{"formula": "Cs2MnCl5Br", "sg": "I4mm", "case": "↑↑↓ spin order", "xc": "HSE12s", "calculated Eg [eV]": 1.77}
{"formula": "TiMoTaO6", "sg": "P-31c", "case": "uniaxial strain ∥ [11-20]: -3%", "xc": "PBEsol+DMFT", "calculated Eg [eV]": 1.61}
{"formula": "Nb3SbO8F4", "sg": "Pmm2", "xc": "HSEsol", "calculated Eg [eV]": 3.47}
{"formula": "SrAs", "sg": "C2/m", "xc": "optPBE-vdW", "calculated Eg [eV]": 0.00}